Simulation summary

reduced-density amorphous InGaZnO$_{4}$ (ρ = 5.53 g cm⁻³), O atom (neighbours Zn at 1.91 Å (which has 5 O), Zn at 1.95 Å (5 O), In at 2.19 Å (6 O), In at 2.49 Å (5 O)), defect-free, quenched sample 7, 1 eV broadening, energy scale calibrated to ZnO's measured peak by r²SCAN with a full core hole (remark: such values missed their lab check; a learned potential made the glass) -> peak energy of the O K-edge absorption (5th of 5 peaks) 544.8 eV
non-crystalline In–Ga–Zn oxide with [In]:[Ga]:[Zn] = 2:3:1, O atom (neighbours Ga at 1.84 Å (which has 4 O), In at 2.20 Å (6 O), In at 2.21 Å (5 O)), defect-free, quenched sample 6, 1 eV broadening, energy scale calibrated to ZnO's measured peak by r²SCAN with half a core hole (remark: such values missed their lab check; a learned potential made the glass) -> peak energy of the O K-edge absorption (5th of 5 peaks) 545.2 eV
non-crystalline In–Ga–Zn oxide with [In]:[Ga]:[Zn] = 3:2:1, O atom (neighbours In at 2.09 Å (which has 5 O), In at 2.09 Å (5 O), Zn at 2.17 Å (5 O), In at 2.39 Å (7 O)), defect-free, quenched sample 6, 1 eV broadening, energy scale calibrated to ZnO's measured peak by LAK with a full core hole on r²SCAN geometries (remark: such values missed their lab check; a learned potential made the glass) -> peak energy of the O K-edge absorption (5th of 5 peaks) 545.8 eV